Computed values

At the r2SCAN+rVV10//rev-vdW-DF2 level, Rh(CH2CHCH2)2* → Rh(CH2CHCH2)(CH2CHCH)* + H* on Rh(211) (remark: the same calculation in rev-vdW-DF2 missed its lab check; the slab's lower magnetic state isn't used) shows an activation barrier from the adsorbed reactant of 0.59 eV.